First-principles data

formula	space group	case	functional	remark	work function [eV]
Al<sub>2</sub>AgNi	P4/mmm	(1 1 0) facet, 12.3 Å thick layer	DFT (LDA)	-	4.8
ordered Hf<sub>1.5</sub>Zr<sub>0.5</sub>BiAs	P3m1	(11-20) facet, 5.9 Å thick layer	DFT-PBEsol	-	4.1
ordered GaP<sub>0.5</sub>As<sub>0.5</sub>	-	(0001) surface slab, about 13 Å thick, with aluminum in place of the outermost gallium	WC	doubtful	3.9
In<sub>2</sub>ZnSc	-	(001) surface slab, ~7 Å slab cut parallel to {0001} of the hexagonal parent structure, with Mg occupying the outermost In sites	HISS+SOC	-	3.8
LiSbS	P2<sub>1</sub>/m	(0 1 0) facet, 10.9 Å thick layer	DFT-HSE06	-	4.2
Ni2SeTe2	P-1	(010) surface, 10.6 Å film	BLYP	-	4.6
SnOsNbLi	F-43m	(1 1 0) facet, 8.9 Å thick layer	HISS	doubtful	3.9
TiPt7	I4/mmm	(100) surface, 3.9 Å film	DFT (LDA)	-	5.6
Al<sub>2</sub>GaPAs<sub>2</sub>	Immm	(1 0 0) facet, 7.2 Å thick layer	DFT-PBEsol	-	5.0
NiAgCu2	R-3m	(11-20) surface, 5.2 Å film	DFT-HSE06	doubtful	4.1
Zn<sub>3</sub>TiZr<sub>2</sub>	P4/mmm	(1 0 1) facet, 9.2 Å thick layer	vdW-DF3-opt1	-	4.0
BaMg2Au	R3m	(11-20) surface, 9.6 Å film	AM05	-	2.0
Ni<sub>3</sub>PtCo<sub>2</sub>	R-3m	(0001) facet, 12.4 Å thick layer	DFT-HSE06	-	4.4
CuAg<sub>8</sub>	P-1	(0 0 1) facet, 12.2 Å thick layer	DFT-r2SCAN	-	4.1
La<sub>3</sub>Ba	P4/mmm	(1 1 0) facet, 7.9 Å thick layer	HISS	-	2.5
L12 NiFe<sub>3</sub>	-	(1 1 1) facet, 4.0 Å thick layer	DFT-r2SCAN	-	4.8